DFT results

r2SCAN+rVV10 predicts that monoclinic K₂Pt₃Si₂S₈ (C2/m) has a volume of 24.3 Å³ per atom. r2SCAN gives elpasolite Rb₂NaCrF₆ a net magnetic moment of 0.30 μB per atom. r2SCAN+rVV10 gives Th2I5BrCl2 (P1) a formation energy of -1.73 eV per atom. r2SCAN predicts that trigonal LiGaH₄ (P3₁21) has a volume of 12.6 Å³ per atom. r2SCAN+D4 predicts that orthorhombic Si₂AsH₇ (Cmc2₁) has a density of 1.58 g/cm³ and an energy above competing phases of 35 meV/atom. r2SCAN gives LiCaBi (Pnma) a density of 5.44 g/cm³, an energy above competing phases of -80 meV/atom and a cohesive energy of 2.95 eV/atom. r2SCAN predicts that orthorhombic Eu₃HF₅ (Amm2) has a largest atomic moment of 6.74 μB, a magnetisation of 1.87 T and a lead of parallel spins over the best other order of 3 meV per magnetic atom. r2SCAN predicts that ScFeCo (Imma) has a density of 6.20 g/cm³, an energy above competing phases of -4 meV/atom, a cohesive energy of 4.75 eV/atom and a states at Fermi level of 0.50 per eV per atom. r2SCAN+rVV10, harmonic predicts that monoclinic Zn(OH)₂ (P2₁) has a lowest optical phonon at Γ (negative if imaginary) by r2SCAN of 77 cm⁻¹, a highest phonon at Γ without the LO shift by r2SCAN of 3611 cm⁻¹, a lowest phonon among the waves that double the cell (negative if imaginary) by r2SCAN of 54 cm⁻¹, a most imaginary phonon (negative, or 0 if there is none) by r2SCAN of 0 cm⁻¹, a top of the phonon spectrum by r2SCAN of 3622 cm⁻¹ and a mean phonon frequency by r2SCAN of 872 cm⁻¹. r2SCAN+rVV10 gives sarcopside-type Ni₃(PO₄)₂ (P2₁/c) a largest atomic moment of 1.67 μB, a magnetisation of 0.00 T and a lead of parallel spins over the best other order of -8 meV per magnetic atom. r2SCAN predicts that orthorhombic Pd₂HgGe (Cmcm) has a formation energy of -0.28 eV per atom. HSE06 predicts that hexagonal CsTaSe₃ (P6₃mc) has a computed band gap of 0.51 eV. r2SCAN+rVV10 predicts that K2SnBr6 (P4/mnc) has a density of 3.93 g/cm³, an energy above competing phases of -64 meV/atom and a cohesive energy of 2.94 eV/atom. As measured, K2SnBr6 (phase not stated) has a density of 3.78 g/cm³. r2SCAN+rVV10 gives monoclinic Rb₃As₇ (P2₁) a net magnetic moment of 0.00 μB per atom. r2SCAN predicts that TiFeSi (P-62m) (no spin) has a formation energy of -0.55 eV per atom. HSE06 predicts that tetragonal SrGeN₂ (I4̄2d) has a computed least direct gap of 3.99 eV and a density of 5.47 g/cm³.